Calculated properties

gallium telluride in R-3m, no. 166, free-standing 2D crystal, thickness 1 layer | HISS (remark: doubtful: this k-mesh is coarse for a metal) | ionization potential (IP): 6.0 eV; vs measured: GaTe (C2/m): ionisation energy = 4.95 eV
Hf6Zr2CN7 in Pmmm, O substituting for N (site 5 of 5), 1 in 14 | HSE | DOS near EF (about ±0.4 eV): 0.243 states/eV per atom